r²SCAN+U run on CrUO4 (chromium monouranate) (Pbcn, orthorhombic), for T = 600 K finished: frequency below which heat is carried (50%) = 66 cm-1, frequency below which heat is carried (90%) = 196 cm-1